DFT results

| Compound | Space group | Theory | Magnetization M [Bohr magnetons per atom] |
|---|---|---|---|
| MnFeAs | P-62m, hexagonal | r²SCAN | 1.60 |